Calculated properties

[r²SCAN] amorphous mixed oxide of indium, gallium and zinc in the atomic proportions 3:1:1, O atom (bonded to 3 In and 1 Ga; 3.29 Å from the defect) at interstitial H (charge +1; as a hydroxyl; nearest metals In at 2.6 Å, In at 2.7 Å, In at 2.8 Å, Ga at 2.8 Å and In at 3.0 Å) (remark: such values missed their lab check; a learned potential made the glass): ¹⁷O quadrupole coupling constant (C_Q) = 2.66 MHz, EFG asymmetry parameter η = 0.20
[transition-state theory on r2SCAN+rVV10] bare Mo(110), reaction TaCl5 → TaCl4* + Cl* at a full inhibitor layer of (dimethylamino)trimethylsilane (bound by SiMe3(NMe2) → SiC5H14N* + ½ H2; 2.0 per nm²), less one molecule per cell,, 1.54 nm² cell, gas at 10 Pa (remark: not checked against measurements; the product can fall back, so it assumes a further step that takes 1 s; with estimated vibrations): log10(net TOF / s⁻¹) at 250 °C, without competing reactions = 0.3, log10(net TOF / s⁻¹) at 400 °C, without competing reactions = 0.2, log10(net TOF / s⁻¹) at 550 °C, without competing reactions = 0.2
[PBE0-D3(BJ)//ωB97X-D3(BJ)] gas-phase dissociation InMe(tBu) → InMe + tBu (remark: not checked against measurements): bond cleavage energy at 0 K = 0.61 eV
[HSE06 on r2SCAN geometries] amorphous mixed oxide of indium, gallium and zinc in the atomic proportions 1:2:1, O atom (bonded to 2 In, 1 Ga and 1 Zn; to 2 In and 1 Ga without the defect; 2.44 Å from the defect) at an O vacancy holding one H (charge -1; as H on metal; the missing O was bonded to 1 In and 2 Ga; nearest metals In at 1.6 Å, Ga at 1.7 Å, Ga at 2.0 Å, Zn at 3.4 Å and In at 3.8 Å) (remark: such values missed their lab check; a learned potential made the glass; metals trap two of the electrons, and in HSE06 such forms are almost never as stable as charge +1): ¹⁷O quadrupole coupling constant (C_Q) = 4.37 MHz
[ωB97M-V//ωB97X-D3(BJ)] gas-phase dissociation n-C3F7OCH3⁻ (in loosely held pieces) → CF3CF2CF2OCH2 + H⁻, parent molecule: heptafluoropropyl methyl ether (remark: not checked against measurements): ΔE of dissociation at 0 K = 4.25 eV
[r²SCAN] non-crystalline In-Ga oxide of metal composition In:Ga = 1:1, O atom (bonded to 1 In and 2 Ga at 1.81 to 2.22 Å), sample 4, generated by quenching, no defect introduced (remark: such values missed their lab check; a learned potential made the glass): ¹⁷O quadrupole coupling constant (C_Q) = 5.95 MHz, EFG asymmetry parameter η = 0.43
[r2SCAN+rVV10] amorphous carbon-doped silicon oxide (SiCOH) with a methyl/Si molar ratio of unity (represented by Si₂₂C₂₂O₃₃H₆₆), reaction Si-O + HBr → Si-Br + H-O of one molecule with one Si-O bond, at one 1.64 Å bond picked for a low transition state, with the attacked Si bonded to O at 1.62, O at 1.64, O at 1.65 and C at 1.84 Å, and the leaving O to 2 Si at an angle of 127° to the bond, before the molecule comes (remark: the glass is a bond-switching model): q_Bader(attacked Si) = 3.14 e, Bader effective charge of the departing O atom = -1.64 e
[HSE06 on r2SCAN geometries] non-crystalline In-Zn oxide of metal composition In:Zn = 1:1, In atom (bonded to 5 O at 2.13 to 2.31 Å), sample 3, generated by quenching, no defect introduced (remark: such values missed their lab check, which had only other elements; a learned potential made the glass): indium-115 quadrupolar coupling C_Q = 143 MHz
[r2SCAN+rVV10//rev-vdW-DF2] Al(C₂H₅)₃/RuAl(100) (Al termination, C₂H₅ precoverage 4.7 nm⁻²), lateral cell area: 1.07 nm² (remark: the same calculation in rev-vdW-DF2 missed its lab check on clean surfaces; it binds differently on the clean surface): ΔΔE_ads vs. clean surface (positive = weaker binding) = 1.15 eV
[LAK on r2SCAN geometries] InGaZnO₄ (amorphous), In atom (bonded to 6 O at 2.04 to 2.64 Å), sample 6, generated by quenching, no defect introduced (remark: such values missed their lab check, which had only other elements; a learned potential made the glass): indium-115 quadrupolar coupling C_Q = 156 MHz
[r²SCAN] amorphous mixed oxide of indium, gallium and zinc in the atomic proportions 5:1:6, Zn atom (bonded to 4 O; to 5 O without the defect; 3.80 Å from the defect) at an O vacancy holding one H (charge +1; as H on metal; the missing O was bonded to 1 In, 1 Ga and 1 Zn; nearest metals Zn at 1.8 Å, Ga at 2.0 Å, In at 2.7 Å, Zn at 3.3 Å and Zn at 3.4 Å) (remark: not checked against measurements; a learned potential made the glass; without the cell's charged background, about 0.2 eV higher per unit of positive charge; with the core hole its sign may differ): initial-state ΔBE(Zn 1s) vs. the Zn mean in the defect-free film = 0.21 eV, initial-state Zn 1s core-level shift (CLS) from the same atom's binding energy in the pristine structure = 0.26 eV
[BEEF-vdW on rescaled rev-vdW-DF2 geometries] substitutional Ti at a site 1.8 Å below the Rh(100) surface (remark: the same calculation in rev-vdW-DF2 missed its lab check on pure metals): Ti-for-Rh substitution energy vs. solid titanium and rhodium = -2.65 eV, segregation energy E_seg with respect to the same type of site at a depth of 3.7 Å (negative if this site is favoured) = -0.45 eV
[transition-state theory on optB88-vdW//r2SCAN+rVV10] β-Si₃N₄(0001) with mixed OH/NH termination (6.0 and 6.0 groups per nm², respectively), MoCl5 adsorbed, 10 Pa gas pressure, 1.50 nm² cell (remark: not checked against measurements; includes a surface proton's move; the slab has a lower form): log10 of the equilibrium fractional coverage by the intact molecule at 250 °C, ignoring reactions = 0.0
[HSE06-D3(BJ)//r2SCAN+rVV10] amorphous SiO₂ with 4.1 OH per 100 Å² of surface, dicobalt hexacarbonyl tert-butylacetylene adsorbed, slab cell with a surface area of 1.45 nm² (remark: not checked against measurements; one patch of a glass that a learned potential made; the slab has a lower form): non-dissociative adsorption energy (negative if bound) = -1.17 eV
[harmonic transition-state theory on r2SCAN+rVV10//rev-vdW-DF2] Hf(NH₂)I₂(ad) → Hf(HI)(NH)I(ad) on HfN(100) (Hf/N-terminated) (remark: the same calculation in rev-vdW-DF2 missed its lab check on barriers; the program warned about an electronic state): log10 of the forward rate coefficient in s⁻¹ at 200 °C = -11.4, log10 of the forward rate coefficient in s⁻¹ at 300 °C = -7.0, log10 of the forward rate coefficient in s⁻¹ at 400 °C = -3.9, base-10 logarithm of the reverse reaction rate constant in s⁻¹ at 300 °C = 11.3
[r2SCAN+rVV10] anatase cell of 8 TiO₂ units with 2 Sc and 2 Sb occupying Ti positions, most stable of the configurations tested, unstressed, P2221 space group (remark: not checked against measurements): average Sc–ligand bond length = 2.081 angstrom, shortest Sc bond length = 2.041 angstrom, effective co-ordination number of scandium = 5.9, Δr_max(Sc) from the ideal site = 0.04 angstrom, average Ti–ligand bond length = 1.951 angstrom, shortest Ti bond length = 1.882 angstrom
[r2SCAN+rVV10 with HSE06 band edges] 3R-InSe, B_Se center, substitutional 3a site bonded to 3 In, mean bond length at the site 2.65 Å, atoms exchanged with the pure elemental phases (remark: not checked against measurements): defect formation energy E^f for a mid-gap Fermi level = 4.36 eV, favored charge state for the Fermi level at the gap center = -1 e
[PBE0-D3(BJ)//ωB97X-D3(BJ)] the gas-phase dissociative electron attachment e⁻ + In(EtCp)Me2 → In(EtCp)Me + CH3⁻ (remark: not checked against measurements): thermodynamic threshold energy at 0 K = 2.52 eV
[HSE] 4H-SiC (P6₃mc, hexagonal), Ca_Si center, at the 2a Wyckoff position with 4 C nearest neighbours, average distance 1.88 Å: zero-phonon line (ZPL) for electron capture at q = -1 = 1.58 eV, Franck–Condon relaxation energy on electron trapping by the -1 charge state = 0.46 eV, mean phonon energy Eph for capture of an electron by the -1 charge state = 79 meV, S (Huang–Rhys, lower bound) for e⁻ capture at q = -1 = 5.8, classical barrier height Eb for radiationless electron capture at defect charge -1 = 0.68 eV, vertical emission energy for radiative electron capture by the -1 state = 1.12 eV
[HSE06 on r2SCAN geometries] amorphous mixed oxide of indium, gallium and zinc in the atomic proportions 1:3:2, Ga atom (with a share of the trapped electrons; neighbours O at 1.85, 1.85 and 1.86 Å; nearest metal In at 2.67 Å; 1.6 Å from the defect) at an O vacancy (charge 0; the missing O was bonded to 2 In, 1 Ga and 1 Zn; nearest metals In at 1.4 Å, Ga at 1.6 Å, In at 2.5 Å, Zn at 2.6 Å and Ga at 3.7 Å) (remark: such values missed their lab check; a learned potential made the glass): C_Q(⁷¹Ga) = 9.1 MHz, EFG asymmetry parameter η = 0.42
[LDA] layered hexagonal (held flat) ZnO with Mg on 16.7% of the cation sites, clamped to the wurtzite phase's (0001) plane at +2% biaxial strain, one quasi-random Zn40Mg8O48 cell (remark: not checked against measurements): energy relative to the wurtzite film = 137.5 meV per formula unit
[GGA-PBEsol] Mo_5 cluster on the clean RuO₂(110) surface, no chemical reaction with the support (remark: the same calculation in r2SCAN+rVV10 missed its lab check; a larger cell may hold a lower, longer shape; rests on an intact structure that is metastable against reacting with the surface; the slab's magnetism may be an artefact): energy of the heaped or upright form less the flat-lying form = -0.62 eV
[r2SCAN-D4/SMD//B3LYP-D4] the aqueous cleavage of the Si-O bond of Si(CH3)2(OH)-OH (a cluster model of a low-k organosilicate) by H3PO4, 3 further explicit waters, etchant at 1 mol/L, direct path with no adduct (remark: this method missed its lab check): ΔGRC relative to isolated reactants (T = 25 °C) = 7.2 kJ mol⁻¹, Gibbs energy of activation Δ‡G at 25 °C referenced to the separated reactants (Si–O bond making and breaking, 2 hydrogen transfers) = 86.5 kJ mol⁻¹, Gibbs free energy change from the separated reactants to the product complex at 25 °C = -3.3 kJ mol⁻¹
[r2SCAN+rVV10] pristine TiN(100), reaction [C2H3O2]* + Zr(NMe2)4 → NMe2* + [C2H3O2]Zr(NMe2)3* (Zr(NMe2)4 = tetrakis(dimethylamido)zirconium) at a full inhibitor layer of acetic acid (bound by AcOH → C2H3O2* + ½ H2; 5.6 per nm²), less one molecule per cell,, slab cell with a surface area of 1.78 nm² (remark: not checked against measurements): adsorbed-product state energy with respect to the isolated reactants = -0.64 eV